Formula	Space group	System	Method	Result
HfO2	P42/nmc	+1.8% shear strain between [001] and [110]	MS-B86bl	strain energy -0.077 meV/atom; τ -0.105 GPa
AsB3N2	I-4m2	[110] axis strained by +2.25%, remaining dimensions unchanged	SCAN	strain energy 6.253 meV/atom; applied uniaxial stress (σ > 0 for tension) 11.27 GPa
ordered Hf0.5Ti0.5SiO4	C222	-0.75% [010] uniaxial strain	r²SCAN	strain energy 0.419 meV/atom; applied uniaxial stress (σ > 0 for tension) -1.681 GPa
hcp Au	P6_3/mmc	-1% [11-20] uniaxial strain	SevenNet-0 (machine-learned potential)	strain energy 0.191 meV/atom; applied uniaxial stress (σ > 0 for tension) -0.351 GPa
BNi	Cmcm	strained +4.5% in shear between [010] and [100]	MACE-MPA-0 (machine-learned potential)	strain energy 6.210 meV/atom; τ 5.548 GPa
GeMnRhTi	F-43m	under biaxial strain of -1.6% in the (001) plane	r²SCAN	strain energy 8.823 meV/atom; mean in-plane normal stress in the tension-positive convention -6.839 GPa
ordered Ge0.125Si0.875	P3m1	under biaxial strain of -1.5% in the (10-10) plane	PET-OMAD-S (machine-learned potential)	strain energy 5.027 meV/atom; mean in-plane normal stress in the tension-positive convention -2.692 GPa
beta-PbO	Pbcm	-0.5% biaxial strain in the (100) plane	LDA	strain energy 0.325 meV/atom; mean in-plane normal stress in the tension-positive convention -0.594 GPa
Sr2HfPtO6	C2/m	-1.5% biaxial strain in the (001) plane	r²SCAN	strain energy 4.773 meV/atom; mean in-plane normal stress in the tension-positive convention -3.969 GPa
AlN	F-43m	[001] axis strained by +4.5%, remaining dimensions unchanged	MS-B86bl	strain energy 18.78 meV/atom; applied uniaxial stress (σ > 0 for tension) 12.89 GPa
delafossite CuInO2	-	strained +1.2% in shear between [0001] and [1-100]	r²SCAN	strain energy 0.116 meV/atom; τ 0.226 GPa
ordered InSe0.25S0.75	Cm	under biaxial strain of -1% in the (100) plane	rVV10	strain energy 1.415 meV/atom; mean in-plane normal stress in the tension-positive convention -0.814 GPa